compound & system & theory & remark & result \\
\hline
amorphous SiO2 with 4.1 OH per nm² & band of the Si-O stretch of OH bonded to Si (mixed with the motion of the slab's own bonds; the higher in wavenumber of 2 such; 2 modes per cell) at the reacting site after the step O-H* + SiMe3(NMe2) → O-SiMe2(NMe2)* + CH4, 1.5 nm² cell & PBEsol & such values missed their lab check in r2SCAN+rVV10; one small patch, and a learned potential made the glass; the product may have lower forms & harmonic wavenumber (intensity-weighted mean) 979 cm-1 \\
otherwise H-passivated (110) surface of Si & band of the Si-H stretch of SiH bonded to Ge and two Si (one mode per cell) at the reacting site after the step Cl* + H* → HCl(g) (at two bonded surface atoms (Ge-Cl and Ge-H)), in-plane cell area of 1.3 nm² & r2SCAN+rVV10 & the product may have lower forms & harmonic wavenumber 2129 cm-1; anharmonic wavenumber (Morse estimate) 2048 cm-1; harmonic wavenumber with D in place of H 1531 cm-1 \\